hybrid DFT (HSE06) predicts that an O vacancy near the Si(001)/SiO2 boundary (model no. 2) (layer: amorphous SiO2, distance from interface 1: 0.2 Å, bonded atoms: 2 Si) (remark: one site in one model; shallow levels aren't counted) has a stable charge state throughout the Si band gap of 0.00 e.
HISS gives a Si dangling bond (backed by two Si and one O) with added SH near the interface of HfO2/SiO2 on Si(001) (0.6 Å into the Si from interface 1, the upper (001) face of Si against SiO2) (remark: one site in one model; shallow levels aren't counted; a lower structure may be missing) a stable charge state throughout the Si band gap of 0.00 e.
DFT (r2SCAN) predicts that H interstitial near the HfO2–Si(001) interface (0.6 Å into the Si from interface 1, the upper (001) face of Si against HfO2, bonded to 1 O at charge +1, bonded to 1 Hf + 1 Si at charge -1) (remark: one site in one model; shallow levels aren't counted; its depth differs with its charge) has a stable charge state throughout the Si band gap of 1 e.